Computed values

Q: What does r2SCAN give for Zn2Si2AsP3 (space group C2)?
A: The ΔHf is -0.37 eV atom⁻¹.

Task: estimate the r2SCAN result for Ni4P2Zr (space group #136).
Answer: ΔHf -0.84 eV atom⁻¹

Task: estimate the HSEsol result for Cu2Ga2SeTe3 (space group #5).
Answer: ΔHf -0.45 eV atom⁻¹

Q: What does PBEsol give for Ag2S3Si (space group #14)?
A: The ΔHf is -0.38 eV atom⁻¹.

Q: What does r2SCAN give for CaCdSn (space group #189)?
A: The ΔHf is -0.58 eV atom⁻¹.

Task: estimate the HSEsol result for Bi2NbO9SmTi (space group #4).
Answer: ΔHf -2.58 eV atom⁻¹

Q: What does r2SCAN give for rock-salt tin arsenide?
A: The ΔHf is -0.05 eV atom⁻¹.

Task: estimate the r2SCAN+rVV10 result for Ca5Al2Bi6 (space group Pbam).
Answer: ΔHf -0.76 eV atom⁻¹

Task: estimate the PBEsol result for Au2InTi (space group #225).
Answer: ΔHf -0.33 eV atom⁻¹

Task: estimate the r2SCAN result for In3Mg4 (space group #71).
Answer: ΔHf -0.12 eV atom⁻¹

Task: estimate the r2SCAN+rVV10 result for GaLaMg (space group #189).
Answer: ΔHf -0.54 eV atom⁻¹

Measurements on ZrO2 (monoclinic, P21/c) find a formation enthalpy of -258.5 kcal/mol, or -3.737 eV/atom (298 K).
Task: estimate the r2SCAN+rVV10 result for zirconia (space group #29).
Answer: ΔHf -3.79 eV atom⁻¹

Task: estimate the r2SCAN+rVV10 result for GaNi3Te2 (space group #194).
Answer: ΔHf -0.31 eV atom⁻¹

Task: estimate the r2SCAN result for MnNi2 (space group #141).
Answer: ΔHf -0.19 eV atom⁻¹

Q: What does HSE06 give for As2Mg2Zn (space group #156)?
A: The ΔHf is -0.58 eV atom⁻¹.

Q: What does r2SCAN give for NPdV2 (space group #194)?
A: The ΔHf is -0.81 eV atom⁻¹.